{"compound": "Ga vacancy near the SiO₂ interface on both polar faces of GaN", "system": "1.2 Å into GaN from interface 2, N-polarity (0001̄) face of GaN touching SiO₂, 4 bonds to N", "method": "TASK", "remark": "one site in one model; shallow levels aren't counted; the defect moves or rebonds away from this site; includes a wider rearrangement of the stack", "energetically favoured charge state with E_F at the top of the GaN valence band [e]": 3, "stable charge state at the CBM of GaN [e]": -3}
{"compound": "N vacancy with added 2 H near the interface of pseudomorphic Al0.25Ga0.75N on GaN(0001)", "system": "interface 1 (Al₀.₂₅Ga₀.₇₅N on Ga-polar GaN(0001)), 1.6 Å into the GaN", "method": "TASK", "remark": "one site in one model; shallow levels aren't counted; the passivant doesn't stay bonded at the defect; its depth differs with its charge", "energetically favoured charge state with E_F at the top of the GaN valence band [e]": 3, "stable charge state at the CBM of GaN [e]": -1}
{"compound": "Ga dangling bond with three N back-bonds and added SH near the Si₃N₄ interface on the polar faces of GaN", "system": "interface 1 (Si₃N₄ on Ga-polar GaN(0001)), 0.6 Å into the GaN", "method": "HSE06 hybrid DFT", "remark": "one site in one model; shallow levels aren't counted; a lower structure may be missing; the passivant also bonds to other atoms; a nearby site is lower; a lower state of another sort isn't counted; the defect moves or rebonds away from this site; the carrier is trapped on other atoms nearby; its depth differs with its charge", "energetically favoured charge state with E_F at the top of the GaN valence band [e]": 1, "stable charge state at the CBM of GaN [e]": 0.00}
{"compound": "O_i near the Al₂O₃/GaN(0001) interface", "system": "0.2 Å into the amorphous Al2O3 from interface 2, the N face, (000-1), of GaN against Al2O3, bonded to 3 Al at charge 0, bonded to 4 Al at charge -2", "method": "HSE06 hybrid DFT", "remark": "one site in one model; shallow levels aren't counted; the defect moves or rebonds away from this site; its depth differs with its charge", "energetically favoured charge state with E_F at the top of the GaN valence band [e]": 0.00, "stable charge state at the CBM of GaN [e]": -2}
{"compound": "O_i near the HfO₂/GaN(0001) interface", "system": "5.4 Å into the GaN from interface 2, the N face, (000-1), of GaN against HfO2, bonded to 4 Ga at charge +2, bonded to 2 Ga + 1 N at charge 0", "method": "r2SCAN meta-GGA", "remark": "one site in one model; shallow levels aren't counted; includes a wider rearrangement of the stack; the defect moves or rebonds away from this site", "energetically favoured charge state with E_F at the top of the GaN valence band [e]": 2, "stable charge state at the CBM of GaN [e]": 0.00}